Simulation summary

cubic Zr7Hg (space group No. 225) by r²SCAN => energy of formation 0.02 eV/atom